Computed values

According to GGA-PBEsol, In3BN4 (space group P-43m) has an energy of mixing from BN and InN in the F-43m structure of 298.7 meV/atom.